DFT results

Compound; Functional; Minimum bond length from adsorbed-species oxygen to surface copper [angstrom]; Maximum O-C bond length within the adsorbate [angstrom]; r(C–H) within the adsorbate [angstrom]; r(O–H) within the adsorbate [angstrom]
HCOOH adsorbed on Cu(111); rev-vdW-DF2; 2.16; 1.32; 1.10; 1.01